DFT results

LAK on r²SCAN geometries gives an O atom (bonded to 1 In and 2 Zn at 1.87 to 2.02 Å) in underdense amorphous InGaZnO4 of density 5.24 g/cm³ (defect-free, quenched sample 3) (remark: such values missed their lab check; a learned potential made the glass) a quadrupole coupling C_Q of ¹⁷O of 4.78 MHz.